Computed values

As6 Cu6 Hf2 Ta1 in P-31m was studied in HSE06, where its computed bandgap equals 0.00 eV.
Within vdW-DF-cx, F6 Hf1 Mn1 in R-3 is found to have a computed bandgap of 2.74 eV.
Within GW (G0W0@PBE), C7 Si5 Ti2 in R3m is found to have a computed bandgap of 1.92 eV.
Within HSE06, Li2 Rb2 Se4 Zr1 in C222 (using the Rb2Li2ZrTe4 cell parameters) is found to have a computed bandgap of 3.29 eV.
Ca2 O6 Ta1 Zr1 in Fm-3m was studied in HSEsol+SOC, where its computed bandgap equals 0.00 eV.
Ba2La2O5 in P21/c (-0.75% biaxial strain in the (001) plane) was studied in evGW0@r²SCAN, where its computed bandgap equals 5.83 eV.
Within HSEsol, Cu2 Se2 Te1 Zr1 in Imm2 is found to have a computed bandgap of 1.11 eV.
Within HSE06, Hf2N2Se in P63/mmc (+1.6% biaxial strain in the (0001) plane, other dimensions held) is found to have a computed bandgap of 1.45 eV.
As4 C1 Si2 in Aea2 was studied in rMS-RPBEl (remark: doubtful: the gap is so narrow that the bands may be crossed or inverted), where its computed bandgap equals 0.07 eV.
Within r²SCAN, Nb5 Re2 in R-3m is found to have a computed bandgap of 0.00 eV.
B2 Ba1 Na2 O6 Sr1 in Cm was studied in PBE0-1/3, where its computed bandgap equals 7.00 eV.
Al1 As1 Ga2 N2 in P3m1 was studied in r²SCAN, where its computed bandgap equals 0.00 eV.
Measurements on Bi2 O3 (α, monoclinic, P21/c) find a band gap of 2.8 eV. Within DSH, Bi2 O3 in R3m is found to have a computed bandgap of 4.09 eV.
PbCd6S7 in R3m was studied in HSE06, where its computed bandgap equals 2.10 eV.
Hf2STe3 in C2/m was studied in TM, where its computed bandgap equals 0.00 eV.
Cu2CdSiSe4 in I-42m (on the lattice of Cu2CdGeSe4) was studied in HSE06, where its computed bandgap equals 1.44 eV.